Simulation summary

1. InGaZnO4 with an amorphous structure, O atom (neighbours Ga at 1.86 Å (which has 4 O), Zn at 1.92 Å (4 O), In at 2.15 Å (5 O), Zn at 2.38 Å (5 O)), defect-free, quenched sample 7, 1 eV broadening, energy scale calibrated to ZnO's measured peak: LAK with a full core hole on r2SCAN geometries (remark: not checked against measurements; a learned potential made the glass) O K-edge absorption cross section at the 1st of 3 peaks 1.06 Mb, maximum cross-section σ_max of O K-edge absorption peak 2 of 3 1.01 Mb, O K-edge NEXAFS cross section at the 3rd of 3 maxima 0.43 Mb
2. MoOF adsorbed on the Mo (110) facet: detailed balance with unit sticking on optB88-vdW//rev-vdW-DF2 (remark: the same calculation in rev-vdW-DF2 missed its lab check on binding energies) log10 of the rate constant for desorption in s⁻¹ at 200 °C -39.9, log10 of the rate constant for desorption in s⁻¹ at 300 °C -29.8, log10 of the rate constant for desorption in s⁻¹ at 400 °C -22.7
3. β-Si3N4, silicon–nitrogen divacancy (v_Si–v_N), in its lowest form at each charge: DD-r2SCAN (remark: not checked against measurements) E(-/3-) - E_VBM 2.89 eV, d(E_T − E_V)/dp, -1/-3 level 20 meV/GPa, pressure coefficient of the depth of the (-1/-3) charge transition level below the conduction band edge -6 meV/GPa
4. gaseous W(CO)2(N2), name: dicarbonyl(dinitrogen)tungsten: CCSD(T)//ωB97X-D3(BJ) (remark: not checked against measurements) vertical ionization potential 7.75 eV, vertical electron affinity (VEA) 1.71 eV, AEA 1.82 eV, E(neutral) − E(anion) at the anion's equilibrium geometry 1.81 eV
5. interstitial O in amorphous Ga-Zn oxide (Ga:Zn = 2:1), at a site where it rests at charge 0 as a peroxide ion, with O bonded to Ga at 2.04 Å, Ga at 2.21 Å, and O bonded to Zn at 1.94 Å, Ga at 2.03 Å, Fermi level at the conduction band minimum, against ½O2: DFT-HSE06 (remark: a learned potential made the glass; not checked against measurements, and a related check on crystals missed; one site in one model) energy required to form the defect in charge state 0 1.22 eV, energy required to form the defect in charge state -2 -2.24 eV
6. SrTiO3 perovskite with 2 Sc on Ti sites and 1 oxygen vacancy per 4 f.u., lowest arrangement found, stress-free, space group Cm, pseudocubic axes a ≤ b ≤ c, single domain at 0 K and fixed strain: r2SCAN+rVV10 with PBEsol's Born charges and ε∞ (remark: this method missed its lab check; omits the quantum motion that keeps real SrTiO3 non-polar) isotropic average of the static dielectric tensor 27.6, static k-value in the a direction 28.3, zero-frequency dielectric constant for E ∥ b 25.6, static ε_r along c 28.7
7. alpha-Al2O3 (R-3c), bromine substituting for oxygen, net spin 1 μB at charge +4 and 2 μB at charge +3, in a metastable form at charge +3: DFT-r2SCAN (remark: it has rearranged away from the named sites; one charge is never the lowest (negative U); the spin is unsure; a lower electronic state was found; an unsure charge correction; such energies were too low in their lab check) vertical photoluminescence energy for electron capture at charge +4 4.51 eV, vertical photoionisation energy for hole release from charge state +4 2.64 eV
8. polar α-In2Se3-type monolayer Al2Se3 covered with a monolayer of BN, √7×√7 on √3×√3 cells, rotated by 11°, the polar layer strained to fit, the polar layer's dipole away from BN, which lies on its sixfold side: rev-vdW-DF2 (remark: not checked against measurements) interlayer binding energy per unit area 15.35 meV/Å^2, perpendicular distance between facing atomic planes of neighbouring layers 3.460 Å, electrostatic potential difference (top vacuum minus bottom vacuum) -1.532 V
9. subsurface interstitial C under the Ru/Si-terminated CsCl-type RuSi(110) surface, 1.4 C atoms/nm², most stable site 2.15 to 4.3 Å deep: rev-vdW-DF2 Δz of C from the topmost clean-surface atoms (positive outward) -3.12 Å, d_min(C–Si) 1.83 Å, d_min(C–Ru) 2.11 Å, QTAIM charge of C -1.77 e
10. H/Si(110) (H-capped everywhere but the reacting site), band of the Si-H stretch of SiH bonded to three Si (3 modes per cell) at the reacting site before the step SiHCl3(g) → SiHCl2* + Cl* (at two bonded surface atoms (bare Si and bare Si)), 1.3 nm² cell: r2SCAN+rVV10 mean internuclear distance r of the bonds taking part in the stretch 1.494 Å, bond-parallel Cartesian force constant k_∥ between the two bonded atoms 15.8 eV/Å²
11. amorphous SiO2 after drying, with 1.4 free OH/nm² and exposed, strained Si centers, C atom (bonded to 3 F and C) of intact adsorbed CF3COOH, coverage 0.69 per nm²: r2SCAN on r2SCAN+rVV10 geometries (remark: one small patch, and a learned potential made the glass; the surface is metastable, as it has a lower form; at best metastable, as a reacted form is lower) C Bader charge (ground state) 1.94 e
12. adsorbate-free Mo(110) against non-crystalline Si3N4 with 4.3 NH2 and 4.3 NH per square nanometre, initial uptake of MoO2Cl2 after the inhibitor methanesulfonic acid (100 Pa; a layer with a one-molecule gap in each cell wherever it stays), precursor at 10 Pa: transition-state theory on r2SCAN+rVV10 (no better than guessing on published processes) (remark: this method missed its lab check on sticking probabilities; first steps on ideal surfaces, not a film's selectivity; one patch of a glass that a learned potential made; the limits are for a further step that takes 1 s or no time; the slab has a lower form; this approach missed its lab check on selectivity; uptake on Mo(110) is rough; uptake on Si3N4 may be too high) lower limit of the common logarithm of the Mo(110)-to-Si3N4 uptake-rate ratio at 250 °C -1.4, lower limit of the common logarithm of the Mo(110)-to-Si3N4 uptake-rate ratio at 400 °C -4.0, lower limit of the common logarithm of the Mo(110)-to-Si3N4 uptake-rate ratio at 550 °C -5.7, log10(uptake rate on Mo(110) / uptake rate on Si3N4) at 250 °C, upper limit 9.8, log10(uptake rate on Mo(110) / uptake rate on Si3N4) at 400 °C, upper limit 8.3, log10(uptake rate on Mo(110) / uptake rate on Si3N4) at 550 °C, upper limit 6.9
13. the transition state of the gas-phase silylation MoCp(CO)2(NO) + SiH4 → Mo(SiH3)(CO)2(NO) + CpH, singlet path: ωB97X-D3(BJ) breaking Mo–C bond length 2.26 Å, Mo–C Mayer BO (bond being broken) 1.72, breaking H–Si bond length 2.69 Å, H–Si Mayer BO (bond being broken) 0.00, bond-forming Mo···Si distance 2.53 Å, Mayer bond order between the bond-forming Mo and Si atoms 0.86
14. AlF2⁻ + F dissociation channel of electron attachment to an isolated AlF3 molecule: ωB97M-V//ωB97X-D3(BJ) (remark: not checked against measurements) thermochemical reaction threshold ΔE(0 K) 4.56 eV
15. the gas-phase reaction Sn(tBu)(NMe2)3 → SnH(tBu)(NMe2)2 + MeN=CH2: transition-state theory on CCSD(T)//PBE0-D3(BJ) (remark: not checked against measurements) base-10 logarithm of the high-pressure limiting rate constant (in s⁻¹) at 200 °C -12.9, base-10 logarithm of the high-pressure limiting rate constant (in s⁻¹) at 300 °C -8.3, base-10 logarithm of the high-pressure limiting rate constant (in s⁻¹) at 400 °C -5.1
16. Sc-P co-doped m-Hf0.5Zr0.5O2 (P21/c), 3.12 cat% Sc and 3.12 cat% P, stress-free, one quasi-random Hf15Zr15ScPO64 cell: DFT-PBEsol (remark: not checked against measurements) mean optical dielectric constant 5.05
17. the third intermediate in the aqueous cleavage of the Si-N bond of Si(NH2)3-NHSi(CH3)3 (a cluster model of SiCN) by H3PO4, 3 further explicit waters, etchant at 1 mol/L, associative path; at this point: adduct: B3LYP-D4/C-PCM r(Si–N_leaving) 1.840 Å, d(Si–O) of the new bond 1.643 Å, bond angle between the newly attached and departing groups 109 °
18. Cu (Fm-3m), Ge on Cu's site at the extrinsic stacking fault on (111): DFT-r2SCAN Bader charge of Ge at the site nearest the fault plane -0.04 e, d_min(Ge–X) at the site nearest the fault plane, X = any neighboring atom 2.548 Å, germanium Bader net charge away from the fault (bulk-like site) -0.04 e, d_NN(Ge) far from the fault 2.549 Å, V_rel (far from the fault) 3.6 Å^3
19. YGa6 (P4/nbm), r2SCAN structure: r2SCAN + SOC G/A (ballistic) across (001) 0.198 ×10¹⁵ S/m², G/A (ballistic) across (100) 0.307 ×10¹⁵ S/m², G/A (ballistic) across (110) 0.352 ×10¹⁵ S/m², G/A (ballistic) across (101) 0.277 ×10¹⁵ S/m², G/A (ballistic) across (111) 0.317 ×10¹⁵ S/m²
20. Ru(0001) with 1 ML of H in fcc sites, C atom (in C5H9N2, which has no bond to the surface; bonded to H, C and N; one of 2 alike) of reacted 1,3-dimethylimidazol-2-ylidene (turned into C5H9N2 (with H from the slab, with no bond to the surface)), coverage 0.99 per nm²: PBEsol ΔSCF on r2SCAN+rVV10 geometries (remark: its lab check passed, but had no case like this; other products may be lower; the hole is probably overscreened in this small cell; a charge-transfer final state, so the main line may lie higher) BE(C 1s) relative to the Fermi edge with single-line experimental calibration 286.45 eV
21. PbS (Fm-3m), cleavage along the (110) plane, with a stepped cut in a cell of 5.98 × 8.45 Å: PBEsol on rescaled r2SCAN geometries (remark: not checked against measurements; may depend on the slab's thickness) relaxed cleavage energy (sum over both faces, most stable structure found in r2SCAN) 0.737 J/m2
22. Al(CH3)Cl2/θ-CuAl2(001) (Al-terminated): RPBE//rev-vdW-DF2 (remark: the same calculation in rev-vdW-DF2 missed its lab check on binding energies) harmonic free energy of adsorption at 10 Pa and 200 °C 0.37 eV, harmonic free energy of adsorption at 10 Pa and 300 °C 0.63 eV, harmonic free energy of adsorption at 10 Pa and 400 °C 0.89 eV
23. monoclinic HfO2 (P21/c), molybdenum interstitial defect, net spin 0 μB at charge 0 and 1 μB at charge -1, in a metastable form at charge 0: DFT-r2SCAN (remark: a lower electronic state was found; such values missed their lab check) reorganisation energy λ for q = 0, starting at the q = -1 equilibrium geometry 1.01 eV, dimensionless Huang–Rhys coupling constant S for the defect relaxing in charge state 0 from its charge -1 geometry 34, effective vibrational energy ħΩ of the charge 0 state along the 0/-1 configuration coordinate 24 meV, effective vibrational energy ħΩ of the charge -1 state along the 0/-1 configuration coordinate 20 meV
24. amorphous multicomponent oxide with In, Ga and Zn cations in a mole ratio of 1:1:2, Ga atom (bonded to 4 O; 3.59 Å from the defect) at an O vacancy (charge +2; the missing O was bonded to 2 Ga and 1 Zn; nearest metals Zn at 1.9 Å, Ga at 2.2 Å, Zn at 2.5 Å, Zn at 2.6 Å and Ga at 2.9 Å): HSE06 on r2SCAN geometries (remark: such values missed their lab check; a learned potential made the glass; includes a lasting rearrangement of the glass) gallium-71 quadrupolar coupling C_Q 12.8 MHz
25. the aqueous cleavage of the Si-O bond of Si(CH3)(OH)2-OSiH3 (a cluster model of a low-k organosilicate) by water (helped by H2SO4), 3 further explicit waters, etchant at 1 mol/L, its parts already together, associative path: ωB97M-V/C-PCM//B3LYP-D4 (remark: this method missed its lab check; the change with temperature is unreliable) base-10 logarithm of the per-bond Eyring rate in s⁻¹ at 80 °C and a pre-associated etchant concentration of 1 mol L⁻¹ 0.5, base-10 logarithm of the per-bond Eyring rate in s⁻¹ at 160 °C and a pre-associated etchant concentration of 1 mol L⁻¹ 1.0
26. alpha-MoSi2 (I4/mmm): PBEsol + Boltzmann transport (remark: the same calculation in r2SCAN missed its lab check) electron mean free path λ along a at 295 K, from the ρλ product and the phonon-limited resistivity 33.3 nm, electron mean free path λ along c at 295 K, from the ρλ product and the phonon-limited resistivity 33.9 nm, current-weighted average electronic mean free path in the a direction at 295 K 35.8 nm, current-weighted electron MFP along c at 295 K 34.9 nm
27. splitting of CoH(PF2)(PF3)* into CoH(PF2)* + PF3* on the mixed aluminum/cobalt-terminated CoAl(110) surface: harmonic transition-state theory on rev-vdW-DF2 (remark: this method missed its lab check on barriers; an earlier saddle may be higher) log10(k_1/s⁻¹), forward step, T = 200 °C 5.1, log10(k_1/s⁻¹), forward step, T = 300 °C 6.4, log10(k_1/s⁻¹), forward step, T = 400 °C 7.3, log10 of the backward rate constant in site⁻¹ s⁻¹ at 300 °C and unit coverages 5.8
28. SiBr2N(CH3)2 adsorbed on the Si-terminated Mo3Si(110) surface: rev-vdW-DF2 (remark: this method missed its lab check) ΔE_f (references: CH4(g), NH3(g), SiH4(g), HBr(g), H2(g)) -2.06 eV
29. conversion of adsorbed WOF4 and adsorbed SiCl3 into adsorbed WOF3 and adsorbed SiCl3F on Si-terminated tetragonal WSi2(112): harmonic transition-state theory on rev-vdW-DF2 (remark: this method missed its lab check on barriers; further bonds break past the saddle) log10 k_fwd (s⁻¹ per site, unit coverages) at 200 °C 3.7, log10 k_fwd (s⁻¹ per site, unit coverages) at 300 °C 5.2, log10 k_fwd (s⁻¹ per site, unit coverages) at 400 °C 6.2, log10 of the backward rate constant in site⁻¹ s⁻¹ at 300 °C and unit coverages -3.8
30. amorphous multicomponent oxide with In, Ga and Zn cations in a mole ratio of 1:3:6, Zn atom (neighbours O at 1.94, 1.97, 1.99 and 2.02 Å; nearest metal Ga at 2.86 Å; 2.21 Å from the defect) at interstitial H (charge +1; as a hydroxyl; nearest metals Zn at 2.2 Å, Zn at 2.4 Å, Zn at 2.4 Å, Ga at 2.6 Å and Zn at 2.8 Å): HSE06 on r2SCAN geometries (remark: such values missed their lab check; a learned potential made the glass; includes a lasting rearrangement of the glass) ⁶⁷Zn quadrupole coupling constant (C_Q) 16.2 MHz, electric field gradient asymmetry parameter 0.78
31. reaction Ir(acac)(CO)2(g) + 3/2 O2(g) → Ir(s) + 7 CO(g) + 7/2 H2(g), acac: acetylacetonate: ωB97M-V with measured sublimation enthalpies (remark: this method missed its lab check) ΔH(298 K) of reaction -0.93 eV
32. bulk GaF3 (R-3c), etch reaction GaF3(s) + 2 PMe3(g) → GaF3(PMe3)2(g): HSE06-D3(BJ)//r2SCAN+rVV10 (remark: only r2SCAN+rVV10 has a lab check's verdict) overall reaction energy per removed atom 0.03 eV